Computed values

SnBiKCl6 in P42nm, tetragonal by r2SCAN+rVV10 => shortest Bi–Cl bond length 2.71 Å, shortest Sn–Cl bond length 2.81 Å, shortest K–Cl bond length 3.01 Å
AuCrSnSe3 in Cmcm by r²SCAN => Bader partial charge averaged over Au sites -0.13 e, Bader partial charge averaged over Cr sites 1.26 e, Bader partial charge averaged over Sn sites 1.03 e, Bader partial charge averaged over Se sites -0.72 e
Mn6Fe7 in R-3m by r²SCAN => worst-axis ρ0λ 149 ×10⁻¹⁶ Ω m²
K2ReF6 in P42/mnm by r2SCAN shifted to the HSE06 gap => zero-frequency electronic refractive index 1.43, electronic dielectric constant 2.05, refractive index at 589 nm 1.44, Δn(λ → ∞) 0.013, Δn at 589 nm 0.014, Abbe's number 72
VRhPt in Cmcm by r²SCAN => bulk modulus K 268 GPa
Mo2TlCsO8 in P-3m1, trigonal by r²SCAN => shortest Mo–O bond length 1.72 Å, shortest Tl–O bond length 2.21 Å, shortest Cs–O bond length 3.24 Å
Ba2NiPtO6 in P-3m1 by r2SCAN+U => CBM effective mass 2.20 m0
Ba3In2Sn4 in C2/m by r²SCAN => worst-axis ρ0λ 218 ×10⁻¹⁶ Ω m²
Cu2MnGeSe4 in Pmn21 by r²SCAN => elastic constant C11 99.5 GPa, elastic constant C12 49.0 GPa, elastic constant C13 40.9 GPa, elastic constant C22 94.9 GPa, elastic constant C23 41.2 GPa, elastic constant C33 118 GPa
C13H10AgF3N4O3S in P-1, triclinic by r2SCAN+rVV10 => Bader partial charge averaged over F sites -0.68 e
BiBa4AsO in I4mm, tetragonal by r2SCAN+rVV10 shifted to the HSE06 gap => calculated absorption onset relative to the band gap 0.03 eV, direct optical absorption onset E_onset at 10 μm⁻¹ 2.13 eV, α_dir(589 nm) 9.0 per μm, theoretical maximum power conversion efficiency of a 0.5 μm thick solar cell from direct absorption 31.7 %
C21H10BrClMnNO4 in P-1, triclinic by r2SCAN+rVV10 => mean atoms-in-molecules (AIM) basin volume for Cl 30.3 Å^3